Computed values

nitrogen in Immm, orthorhombic by r2SCAN+D3(BJ) → electron effective mass m* 1.92 mₑ
SrCaRh2In8 in Pmm2 by PET-OMat-S (machine-learned potential) → compression modulus 58 GPa
NbZr2Ge2 in P4/mbm, tetragonal by GGA-PBEsol → heat of formation -0.8 eV per atom
Mn6Ge2P in P-62m, hexagonal, NSP calculation by SCAN+rVV10 → calculated electronic band gap 0.0 eV
NbMoTe4 in Amm2, -0.8% uniaxial strain along [100] by r2SCAN+rVV10 → lattice parameter a 3.627 Å, unit-cell edge length b 13.94 Å, c-axis length 6.267 Å, theoretical density 7.330 g/cm3, nearest-neighbor distance averaged over all atoms 2.739 Å, shortest Nb–neighbor distance in the first coordination shell 2.776 Å
fergusonite lanthanum niobate in C2/c, monoclinic by r²SCAN (remark: doubtful) → electron effective mass m* 1.33 mₑ
HgCdSeTe in Pmm2, orthorhombic by r²SCAN → lattice parameter a 4.515 Å, unit-cell edge length b 4.518 Å, c-axis length 6.330 Å, theoretical density 6.682 g/cm3, nearest-neighbor distance averaged over all atoms 2.724 Å, shortest Hg–neighbor distance in the first coordination shell 2.718 Å
Ca2MnI6 in P-31m, at 1 GPa by HSE06 → calculated electronic band gap 4.0 eV
AlGa2In4P7 in R3m, rhombohedral by PET-MAD-S 1.6 (machine-learned potential) → compression modulus 70 GPa
AlCo2Nb2 in Immm, orthorhombic by HSE06 → Debye temperature ΘD from the average sound velocity 319.9 K
Nb2AlMo in Fm-3m by SevenNet-l3i5 (machine-learned potential) → V/N 17 Å³ per atom
WSi8 in I4/mmm, on the lattice of WAl8 by r2SCAN+SOC → electronic density of states near the Fermi level (within about 0.2 eV) 0.388 states/eV per atom
TaGa2SbO8 in Cmmm, orthorhombic, under an applied pressure of 9 GPa by r2SCAN0 → calculated Eg (direct) 4.880 eV
Sc2GeTe in I-42d, tetragonal by r2SCANh → calculated Eg (direct) 1.156 eV
TiErSi in P4/nmm, tetragonal, (110) plane strained biaxially by +1.6% by MACE-MPA-0 (machine-learned potential) → V/N 20 Å³ per atom
Zn2SnCdTe4 in I-4, tetragonal, +1.5% (001) biaxial strain, out-of-plane dimension fixed by PET-MAD-S 1.6 (machine-learned potential) → strain energy per atom 3.911 meV/atom, direction-averaged in-plane stress σip (positive for tension) 1.194 GPa
Ru2TaHfO8 in C2/m, monoclinic by PBEsol+DMFT → calculated electronic band gap 0.0 eV
Pb4Te3Se in Pm-3m, cubic by MACE-MPA-0 (machine-learned potential) → heat of formation -0.4 eV per atom
Ta3C in Cmcm, orthorhombic by optB86b-vdW (remark: doubtful: it includes the strain energy of another functional's geometry) → heat of formation -0.1 eV per atom
Mo2SSe3 in P1, triclinic by r2SCAN+rVV10 → theoretical density 6.117 g/cm3, nearest-neighbor distance averaged over all atoms 2.481 Å, lattice parameter a 6.523 Å, unit-cell edge length b 6.729 Å, c-axis length 7.285 Å
Pb2SnO4 in I4/mmm, at 3 GPa by HSE06 → reflectance R at λ = 589 nm 17.13 %, index of refraction n for 589 nm light 2.412, imaginary part of the refractive index at 589 nm 0.000, index of refraction n for 193 nm light 2.540, imaginary part of the refractive index at 193 nm 1.521 [measured: Pb2SnO4 (lead-tin yellow type I, P42/mbc) at ambient pressure: refractive index 2.29 (at 589 nm)]
TaBa2O4 in I4/mmm, tetragonal by r²SCAN → lattice parameter a 4.096 Å, c-axis length 13.38 Å, theoretical density 7.685 g/cm3, nearest-neighbor distance averaged over all atoms 2.219 Å
C10H8Cl2CuI2N2 in P-1, triclinic, +1.5% uniaxial deformation along [100] by rVV10 → magnetization M 0.0 Bohr magnetons per atom
CrBaF6 in Fm-3m, cubic, uud spin arrangement by r²SCAN (remark: doubtful: the cells may be in different spin or electronic states, so their differences needn't come from the stated change) → magnetization M 0.1 Bohr magnetons per atom
InAlGa2Cu4Pd4Ti4 in I-42m, tetragonal, in the Zr4Pd4Cu4Ga2AlIn lattice by SOGGA11 → electronic density of states near the Fermi level (within about 0.4 eV) 0.580 states/eV per atom
Zn5MgS5Se in P3m1, trigonal by rSCAN → electron effective mass m* 0.19 mₑ
GaAlRb2S4 in C2, monoclinic by LDA → V/N 30 Å³ per atom
Sn2CdPb2S5 in R3m, rhombohedral by GW (G0W0 from HSE06) → calculated electronic band gap 0.6 eV
SnNa2MgTe4 in I-4, tetragonal by HSE06 (remark: doubtful: it relaxed to a cell whose proportions differ from the given one's by over 8%) → calculated Eg (direct) 2.279 eV, hole conductivity effective mass (directional harmonic mean) 0.522 mₑ, modulus of rigidity (Hill average) 6.05 GPa, polycrystalline Young's modulus (Hill) 16.51 GPa, elastic tensor component C11 34.14 GPa, elastic tensor component C12 18.25 GPa
RbAsS3 in Immm, orthorhombic by HSE06 → calculated electronic band gap 2.6 eV
Co6VNb in P-6m2, hexagonal by r²SCAN → V/N 11 Å³ per atom
In3CuSb3 in Fmm2, orthorhombic by PET-OMat-S (machine-learned potential) (remark: doubtful: it relaxed to a cell whose proportions differ from the given one's by over 8%) → minimum optical phonon frequency ω_min at the Γ point (imaginary modes negative) -29.43 1/cm